Computed values

formula	case	method	remark	result
thermal ALD of ZrSi2 on Si-terminated ZrSi2(021) (axes c < a < b) from ZrF4, then SiH4, then H2	doses: 10 Pa for 2 s then 100 Pa for 10 s then 100 Pa for 10 s, with 5 s purges	a mean-field microkinetic model on rev-vdW-DF2 (worse than guessing on published processes)	this model missed its lab check; some by-products' volatility is assumed; no growth of ZrSi2; that may be false, as this functional puts deposition too far uphill	net number of Si atoms deposited per unit area per cycle at 300 °C 0.18 atoms/nm²; net number of Zr atoms deposited per unit area per cycle at 300 °C 0.091 atoms/nm²
TiSi by thermal ALD from Ti(N(CH3)2)4 (first pulse) and Si2H6 (second pulse) on the Si-terminated TiSi(210) surface (axes b < c < a)	doses: 10 Pa for 2 s then 100 Pa for 10 s, with 5 s purges	a mean-field microkinetic model on rev-vdW-DF2 (worse than guessing on published processes)	this model missed its lab check; growth from the precursor alone may be false; the model has no sink for the precursor's carbon, so any that stays limits growth; saturation is unsure, as dense layers rebuild the surface; no growth of TiSi, with solid C favoured; that may be false, as this functional puts deposition too far uphill; the precursor alone deposits more if its residues can form a compound	net number of Si atoms deposited per unit area per cycle at 300 °C 0.00 atoms/nm²; net number of Ti atoms deposited per unit area per cycle at 300 °C 0.00 atoms/nm²